DFT results

[DFT (r2SCAN)] PrAuIn [P-62m]: lightness in the CIE L*a*b* color space = 78, a* (CIELAB colour) = 4, CIE 1976 b* coordinate = 0.00, chroma (C*_ab) = 4
[DFT (r2SCAN)] tetragonal intermetallic BaAu4 [I4/mmm, tetragonal]: lightness in the CIE L*a*b* color space = 75, a* (CIELAB colour) = 4, CIE 1976 b* coordinate = 8, chroma (C*_ab) = 9
[r2SCAN+rVV10] tetragonal europium ruthenium boride (EuRuB) [P4/nmm, tetragonal]: lightness in the CIE L*a*b* color space = 63, a* (CIELAB colour) = -3, CIE 1976 b* coordinate = -4, chroma (C*_ab) = 5
[DFT (r2SCAN)] rhombohedral intermetallic Hf2V3Ni [R-3m, rhombohedral]: lightness in the CIE L*a*b* color space = 82, a* (CIELAB colour) = 1, CIE 1976 b* coordinate = 9, chroma (C*_ab) = 9